Computed values

Ca3Ir2B (space group C2/c), neutral boron vacancy, 24 atoms per supercell by HSE06 → mean density of states in a window of roughly ±0.4 eV centred on E_F 0.346 states/eV per atom
IrPtCo6Si4 (space group Pm) by r2SCAN → mean density of states in a window of roughly ±0.4 eV centred on E_F 0.545 states/eV per atom, near-E_F spin polarization -33.06 %, highest spin magnetic moment among all atomic sites 1.255 Bohr magnetons
purple plague (AuAl2) (space group Fm-3m), Ge substituting for Al, 1 in 16 by r2SCAN → mean density of states in a window of roughly ±0.4 eV centred on E_F 0.267 states/eV per atom
La2InGe2 (space group P4/mbm), lanthanum-site zirconium, dopant: Zr, 12.5% by PBEsol → mean density of states in a window of roughly ±0.4 eV centred on E_F 0.472 states/eV per atom
Nb7Mo5 (space group Cmmm), molybdenum-site titanium (next to 4 Mo and 4 Nb), sublattice concentration 1/10 by PBEsol → mean density of states in a window of roughly ±0.4 eV centred on E_F 0.935 states/eV per atom
Ti3In (space group Pm-3n), neutral titanium on the indium site, 32 atoms per supercell by r²SCAN+SOC → mean density of states in a window of roughly ±0.4 eV centred on E_F 1.296 states/eV per atom
Ba15YAu4Ga4 (space group I4mm) by r²SCAN+SOC → mean density of states in a window of roughly ±0.4 eV centred on E_F 0.892 states/eV per atom
V2CoNiSi2 (space group R-3m), neutral nickel vacancy, 24 atoms per supercell by LDA → mean density of states in a window of roughly ±0.4 eV centred on E_F 0.973 states/eV per atom, total spin magnetic moment of the cell 0.000 Bohr magnetons, highest spin magnetic moment among all atomic sites 0.000 Bohr magnetons
Hf2Zr3Sb3 (space group P6_3/mcm) by PBEsol → mean density of states in a window of roughly ±0.4 eV centred on E_F 0.848 states/eV per atom
TiTa2WN4 (space group P3m1) by r2SCAN → mean density of states in a window of roughly ±0.4 eV centred on E_F 0.237 states/eV per atom
Sc2CrC2 (space group C2/m) by HSE06 → mean density of states in a window of roughly ±0.4 eV centred on E_F 0.394 states/eV per atom
Nb3VIr4 (space group I4/mmm) by r2SCAN → mean density of states in a window of roughly ±0.4 eV centred on E_F 0.874 states/eV per atom, mixing enthalpy with respect to P4/mmm NbIr and P4/mmm VIr 23.15 meV/atom
TiCo4Cu (space group F-43m), Zn substituting for Cu, 1 in 4 by PBEsol → mean density of states in a window of roughly ±0.4 eV centred on E_F 1.218 states/eV per atom, near-E_F spin polarization -49.68 %, highest spin magnetic moment among all atomic sites 1.079 Bohr magnetons
HfTa2NbC4 (space group Pmm2), tantalum-site tin (site 2 of 2), sublattice concentration 1/8 by TASK → mean density of states in a window of roughly ±0.4 eV centred on E_F 0.265 states/eV per atom
MgZrGa6 (space group P4/mmm) by r²SCAN+rVV10 → mean density of states in a window of roughly ±0.4 eV centred on E_F 0.331 states/eV per atom
V4W3 (space group C2/m) by WC → mean density of states in a window of roughly ±0.4 eV centred on E_F 0.993 states/eV per atom